Simulation summary

With HSE06, we obtain for TaPt6Pb in Cmmm, #65 (ordered P4/mmm structure) a theoretical E_gap of 0.0 eV.